Calculated properties

triclinic Cs3SeS4 [P-1] by r²SCAN+rVV10 => ⟨γ⟩_Wulff 0.20 J m⁻², percentage of total facet area from the dominant form in the equilibrium morphology 30 %, equilibrium crystal shape (ECS) flatness 1.21, elongation of the Wulff polyhedron 1.09, sphericity of the equilibrium crystal shape 0.88, E_f of a 5 nm nanoparticle -0.863 eV atom⁻¹
hexagonal Nb3In4O6 [P-6m2] by r²SCAN+rVV10 => ⟨γ⟩_Wulff 0.89 J m⁻², percentage of total facet area from the dominant form in the equilibrium morphology 55 %, equilibrium crystal shape (ECS) flatness 2.35, elongation of the Wulff polyhedron 1, sphericity of the equilibrium crystal shape 0.79, E_f of a 5 nm nanoparticle -1.800 eV atom⁻¹
tetragonal AuO2 [P42/mnm] by r²SCAN+rVV10 (remark: with most of the surface rearranged) => ⟨γ⟩_Wulff 1.08 J m⁻², percentage of total facet area from the dominant form in the equilibrium morphology 63 %, equilibrium crystal shape (ECS) flatness 1, elongation of the Wulff polyhedron 1.27, sphericity of the equilibrium crystal shape 0.93, E_f of a 5 nm nanoparticle 0.160 eV atom⁻¹
tetragonal Pd15Se2 [P-4m2] by r2SCAN (remark: with most of the surface rearranged) => ⟨γ⟩_Wulff 0.69 J m⁻², percentage of total facet area from the dominant form in the equilibrium morphology 60 %, equilibrium crystal shape (ECS) flatness 3.44, elongation of the Wulff polyhedron 1, sphericity of the equilibrium crystal shape 0.73, E_f of a 5 nm nanoparticle 0.052 eV atom⁻¹
tetragonal Y4Te4I [I4/m], face: (0 0 1) by r2SCAN => ⟨γ⟩_Wulff 0.37 J m⁻², percentage of total facet area from the dominant form in the equilibrium morphology 32 %, equilibrium crystal shape (ECS) flatness 1, elongation of the Wulff polyhedron 1.2, sphericity of the equilibrium crystal shape 0.86, E_f of a 5 nm nanoparticle -1.465 eV atom⁻¹
orthorhombic PbBe2Hf6Si4Te2 [Cmmm] by r²SCAN+rVV10 => ⟨γ⟩_Wulff 0.84 J m⁻², percentage of total facet area from the dominant form in the equilibrium morphology 64 %, equilibrium crystal shape (ECS) flatness 3.78, elongation of the Wulff polyhedron 1.1, sphericity of the equilibrium crystal shape 0.68, E_f of a 5 nm nanoparticle -0.564 eV atom⁻¹
TlVO3 [Pbcm] by r2SCAN => ⟨γ⟩_Wulff 0.25 J m⁻², equilibrium crystal shape (ECS) flatness 1.23, elongation of the Wulff polyhedron 1.6, E_f of a 5 nm nanoparticle -2.065 eV atom⁻¹
PbO2 [Pbca] by r2SCAN => ⟨γ⟩_Wulff 0.83 J m⁻², percentage of total facet area from the dominant form in the equilibrium morphology 66 %, equilibrium crystal shape (ECS) flatness 1.04, elongation of the Wulff polyhedron 1.11, E_f of a 5 nm nanoparticle -0.840 eV atom⁻¹
monoclinic Cs2Ga2O7B2 [P21/c] by r2SCAN (remark: with most of the surface rearranged) => ⟨γ⟩_Wulff 0.73 J m⁻², percentage of total facet area from the dominant form in the equilibrium morphology 23 %, equilibrium crystal shape (ECS) flatness 1.03, elongation of the Wulff polyhedron 1.09, sphericity of the equilibrium crystal shape 0.94, E_f of a 5 nm nanoparticle -2.236 eV atom⁻¹
cubic ordered CsTe0.5Se1.5 [P213] by r²SCAN+rVV10 => ⟨γ⟩_Wulff 0.23 J m⁻², percentage of total facet area from the dominant form in the equilibrium morphology 58 %, equilibrium crystal shape (ECS) flatness 1, elongation of the Wulff polyhedron 1, sphericity of the equilibrium crystal shape 0.92, E_f of a 5 nm nanoparticle -0.800 eV atom⁻¹
trigonal Pb3Zr10B16 [P3m1] by r2SCAN => ⟨γ⟩_Wulff 0.63 J m⁻²
trigonal Ta12Ge2C11 [P-3m1] by r2SCAN => ⟨γ⟩_Wulff 1.10 J m⁻², percentage of total facet area from the dominant form in the equilibrium morphology 50 %, equilibrium crystal shape (ECS) flatness 2.78, elongation of the Wulff polyhedron 1, sphericity of the equilibrium crystal shape 0.71, E_f of a 5 nm nanoparticle -0.470 eV atom⁻¹